Calculated properties

Q: What does GGA-PBE give for rhombohedral lanthanum scandium aluminum oxide (La<sub>2</sub>ScAlO<sub>6</sub>) (R-3) (uniaxially strained by +1% along [1-100])?
A: The cell volume per atom is 12.4 Å³/atom.

Q: What does PBE+D3 give for tetragonal potassium lead tin bromide (K<sub>2</sub>PbSnBr<sub>6</sub>) (P4/mmm)?
A: The computed minimum direct band gap is 0.876 eV.

Task: estimate the GGA-PBEsol result for cubic scandium tin oxide (Sc<sub>2</sub>Sn<sub>2</sub>O<sub>7</sub>) (Fd-3m) (P = 6 GPa).
Answer: computed minimum direct band gap 3.017 eV

Q: What does GGA-PBEsol give for PbGe3 (P-6m2) (remark: doubtful: differences from other cells or methods may come from unequal k-meshes, smearings or other settings)?
A: The lowest Γ-point phonon frequency excluding acoustic modes (imaginary reported as negative) is 22.76 cm⁻¹.